dolomite-type CaSn(BO3)2(10-14) slab | DFT (r2SCAN) | surface energy γ: 0.95 J m-2
SrAlH5(0 1 0) slab in #57 | DFT (r2SCAN) | surface energy γ: 0.40 J m-2
YNiSb in F-43m, (100) surface, no spin | DFT (r2SCAN) (remark: may be polar) | surface energy γ: 1.31 J m-2
KSi3As3(0 1 0) slab in #55 | DFT (r2SCAN) | surface energy γ: 0.31 J m-2
fluorite-type AuGa2(1 0 0) slab | DFT (r2SCAN) | surface energy γ: 0.86 J m-2
Cs2ZrF6(0001) slab in #164 | DFT (r2SCAN) | surface energy γ: 0.16 J m-2
Hf5Ge3(11-22) slab in #193 | DFT-PBEsol | surface energy γ: 1.98 J m-2
HfVTc in Imma, (101) surface | DFT (r2SCAN) | surface energy γ: 3.02 J m-2